{"formula": "orthorhombic Ta₂NbP", "sg": "Cmcm", "xc": "DFT-r2SCAN", "formation energy per atom [eV/atom]": -0.7}
{"formula": "CrPd2", "sg": "Immm", "xc": "DFT-r2SCAN", "formation energy per atom [eV/atom]": -0.2}
{"formula": "Sr2Mg4Au3In", "sg": "P-4m2", "xc": "DFT-r2SCAN", "formation energy per atom [eV/atom]": -0.5}
{"formula": "tetragonal LiBe₂AlSe₄", "sg": "I4̄2m", "xc": "DFT-r2SCAN", "formation energy per atom [eV/atom]": -1.1}